chalcopyrite CuFeS2
functional: AM05
remark: the same as without the splitting, since it is a metal in AM05
ω_max(Γ) with LO-TO splitting: 384 cm-1

cubic SrF2
functional: RPBE
ω_max(Γ) with LO-TO splitting: 350 cm-1
long-wavelength LO phonon frequency ω_LO: 350 cm-1
measured: zone-centre LO phonon 389 cm⁻¹

rocksalt CrN (Fm-3m)
functional: r²SCAN
remark: with PBEsol+U's ε∞
ω_max(Γ) with LO-TO splitting: 621 cm-1
long-wavelength LO phonon frequency ω_LO: 621 cm-1

galena (PbS)
functional: revPBE+D3
ω_max(Γ) with LO-TO splitting: 217 cm-1
long-wavelength LO phonon frequency ω_LO: 217 cm-1
measured: zone-centre LO phonon 210 cm⁻¹ (galena, 298 K, natural grains in sulfide ore, Raman)

gamma-CuCl
functional: GGA-PBEsol
ω_max(Γ) with LO-TO splitting: 200 cm-1
long-wavelength LO phonon frequency ω_LO: 200 cm-1
measured: zone-centre LO phonon 25.9 meV (zincblende, 4 K)

zincblende AlN
functional: HSEsol
ω_max(Γ) with LO-TO splitting: 926 cm-1
long-wavelength LO phonon frequency ω_LO: 926 cm-1
measured: zone-centre LO phonon 902 cm⁻¹ (zincblende)

monoclinic CuO (C2/c)
functional: RPBE
remark: the same as without the splitting, since it is a metal in RPBE
ω_max(Γ) with LO-TO splitting: 499 cm-1

Li1 O8 V3 (P21/m)
functional: PBEsol, harmonic, on the crystal relaxed again in that
ω_max(Γ) with LO-TO splitting: 1041 cm-1

pyrophanite (MnTiO3)
functional: GGA-PBEsol
ω_max(Γ) with LO-TO splitting: 653 cm-1

2H-WSe2 (P63/mmc)
functional: GGA-PBEsol
ω_max(Γ) with LO-TO splitting: 306 cm-1

N1 Na1 O2 (Imm2)
functional: GGA-PBEsol
ω_max(Γ) with LO-TO splitting: 1365 cm-1

MgAl2O4 spinel
functional: PBE+D3
ω_max(Γ) with LO-TO splitting: 831 cm-1

rock-salt SrO (Fm-3m)
functional: GGA-PBE
ω_max(Γ) with LO-TO splitting: 446 cm-1
long-wavelength LO phonon frequency ω_LO: 446 cm-1
measured: zone-centre LO phonon 487 cm⁻¹ (approximate, from high-frequency cut-off, second-order Raman)

fluorite EuF2
functional: BLYP
remark: the same as without the splitting, since it is a metal in BLYP
ω_max(Γ) with LO-TO splitting: 262 cm-1
measured: zone-centre LO phonon 347 cm⁻¹ (fluorite, 298 K)

Ru2 Si2 U1 (I4/mmm)
functional: PBE0
remark: the same as without the splitting, since it is a metal in PBE0
ω_max(Γ) with LO-TO splitting: 422 cm-1

Co1 Li3 Mn1 Ni1 O6 (C2)
functional: B3LYP
ω_max(Γ) with LO-TO splitting: 688 cm-1